HISS predicts that C on Si's site near the interface of nitrided SiO2 on the polar faces of 4H-SiC (1.1 Å into the 4H-SiC from interface 2, the C face, (000-1), of 4H-SiC against nitrided SiO2, at a site bonded to 2 C + 2 N) (remark: one site in one model; one charge is only metastable; the same calculation in HSE06 missed its lab check) has a transition level above valence band of 4H-SiC (-2/-3) of 4.42 eV.